{"formula": "low-density a-InGaZnO4 model with ρ = 5.53 g·cm⁻³", "case": "O atom (bonded to 1 In, 1 Ga and 2 Zn; 3.91 Å from the defect) at an O vacancy holding one H (charge -1; as H on metal; the missing O was bonded to 2 In and 1 Ga; nearest metals In at 1.9 Å, Ga at 1.9 Å, In at 2.1 Å, Zn at 3.9 Å and Zn at 3.9 Å)", "xc": "DFT-r2SCAN", "remark": "not checked against measurements; a learned potential made the glass; metals trap two of the electrons, and in HSE06 such forms are almost never as stable as charge +1; without the cell's charged background, about 0.2 eV higher per unit of positive charge; with the core hole its sign may differ", "initial-state chemical shift of the O 1s binding energy from its mean in the defect-free film [eV]": 0.52, "O 1s BE shift (initial state only, same atom, defective minus pristine) [eV]": 0.00}